Computed values

When Ba2SrSn2O7 (space group I4/mmm) is calculated with hybrid DFT (HSE06), the computed VBM–CBM gap is 3.8 eV. When the (010) surface of YAlN2 (space group Pmc21) is calculated with DFT (r2SCAN), the surface energy is 1.6 J m-2. When IrSbS (space group Pca21) is calculated with r2SCAN+rVV10, the mass density is 10.36 g/cc, the E_compound − E_competing phases is -117 meV/atom and the cohesion energy is 5.09 eV/atom. In experiments on IrSbS (tolovkite, P213), the density is 10.5 g/cm³. We ran r2SCAN+rVV10 on MnIn2F6 (space group P-1) and found that its shear modulus G is 28 GPa and its Young's modulus is 73 GPa. We ran r2SCAN+D4 on ZnAl2 (space group P-3m1) and found that its bulk modulus is 94 GPa. When HfIrCu (space group Cmcm) is calculated with DFT (r2SCAN), the bulk resistivity at room temperature is 23 μΩ·cm. We ran DFT (r2SCAN) on SnSb2Te3 (space group P-3m1) and found that its net magnetization is 0.0 μ_B/atom. We ran perturbation theory (r2SCAN) on Y4Ga4O11 (space group P1) and found that its electronic contribution to the dielectric constant as entered in AMSET is 4.9. We ran DFT (r2SCAN) on the (010) surface of Li3MgAu2 (space group C2/m) and found that its surface energy is 0.7 J m-2. We ran strained cells' stresses (r2SCAN+rVV10) on Bi3InSe6 (space group R3m) and found that its longitudinal (P-wave) modulus fed into AMSET is 55 GPa. When MnSn2O6 (space group Pbcn) is calculated with DFT (r2SCAN), the average volume per atom is 11 A^3/atom. When Ni3InN (211) (space group Pm-3m) (ISPIN = 1) is calculated with DFT (r2SCAN), the surface energy is 1.5 J m-2.